Computed values

| crystal | symmetry | system | method | result |
|---|---|---|---|---|
| As₄Se₅ | P2₁ | - | r2SCAN+rVV10 | heat of formation -0.1 eV per atom |
| CrB-type HfAl | Cmcm | (001) surface | DFT-r2SCAN | γ_surf 1.9 J/m^2 |
| Ti₂InN MAX phase | - | - | r2SCAN with the coupling to phonons | r2SCAN Sommerfeld coefficient 7.30 mJ/(mol K²) |
| Ac₂PtSe | R3̄m | - | the bands' velocities (r2SCAN, with PBEsol's spin-orbit correction) | r2SCAN plasma frequency 1.75 eV |